Computed values

Within AK13, ordered KNa0.5Li0.5Te0.5Se0.5 in #24 is found to have a mean electron mass of 0.57 electron masses.
Zn3Ta2O8 in #64 was studied in AK13, where its mean electron mass equals 2.50 electron masses.